Calculated properties

ordered Sn₀.₂₅Ge₀.₇₅Sb (P-3m1, No. 164)
functional: PET-OMAD-S (machine-learned potential)
remark: doubtful: the cell and its end members may not have kept one structure
mixing energy relative to GeSb and SnSb in the P63/mmc structure: 3.734 meV/atom